crystal & case & functional & remark & initial-state Si 2p binding-energy shift from the perfect crystal (one atom 1.6 Å from the defect's centre) [eV] & initial-state O 1s binding-energy shift from the perfect crystal (mean over 2 atoms 2.5 Å from the defect's centre, the lower in value of 2 sorts there) [eV] & initial-state O 1s binding-energy shift from the perfect crystal (mean over 2 atoms 2.5 Å from the defect's centre, the higher in value of 2 sorts there) [eV] & initial-state O 1s binding-energy shift from the perfect crystal (one atom 3.1 Å from the defect's centre, the lower in value of 2 sorts there) [eV] & initial-state O 1s binding-energy shift from the perfect crystal (one atom 3.1 Å from the defect's centre, the higher in value of 2 sorts there) [eV] & initial-state O 1s binding-energy shift from the perfect crystal (mean over 2 atoms 3.8 Å from the defect's centre) [eV] \\
\hline
zircon-type hafnium(IV) silicate & F atom occupying an O lattice site neighboring the O vacancy, q = -1 & r²SCAN & such values missed their lab check & -1.70 & -0.64 & -0.20 & -0.30 & -0.08 & -0.22 \\